Computed values

compound & space group & system & theory & remark & result \\
\hline
InAl$_2$GaAsBi$_3$ & Pm & P = 2 GPa & DFT (r2SCAN) & - & d$_{max}$ from As to its first coordination shell 2.648 Å; volume change -3.856 % \\
MgBe$_5$S$_4$Te$_2$ & P3m1 & - & DFT (LDA) & doubtful: it includes the strain energy of another functional's geometry & enthalpy of formation -0.8 eV per atom \\
Al$_2$InScN$_4$ & C2/m & - & DFT (LDA) & - & m$_e$* 0.57 m0 \\
TlMgP & P4/nmm & - & PET-OMAD-S (machine-learned potential) & - & cell volume per atom 23 Å³/atom \\
MoNb$_3$W$_4$ & Cm & -0.75% equibiaxial strain in (001) & DFT-PBEsol & - & DOS near E$_F$ (about ±0.2 eV) 0.465 states/eV per atom; energy relative to the unstrained structure 2.351 meV per atom; mean in-plane stress σ$_∥$ (positive = tensile) -3.019 GPa \\
GaAg$_3$Ca$_2$ & Cm & - & PET-OMat-S (machine-learned potential) & without LO-TO splitting & top zone-centre optical mode 184 1/cm \\
La3EuPo4 & Pm-3m & - & DFT-PBEsol & - & ρ 8.325 g/cm^3; average nearest-neighbor distance ⟨d$_{NN}$⟩ 3.272 Å; a-axis lattice constant 6.543 Å; average distance from Eu to its 6 nearest neighbors 3.272 Å; average distance from La to its 6 nearest neighbors 3.272 Å \\
InCoMn$_2$ & F-43m & (111) in-plane biaxial strain of -1.5%, no out-of-plane cell relaxation & DFT (r2SCAN) & not the ground state & DOS near E$_F$ (about ±0.2 eV) 0.645 states/eV per atom; average v$_F$ 3.502 10⁵ m/s; spin polarisation in the vicinity of the Fermi level -37.31 %; largest on-site spin moment 3.749 μ_B; energy relative to the unstrained structure 4.683 meV per atom; mean in-plane stress σ$_∥$ (positive = tensile) -4.040 GPa \\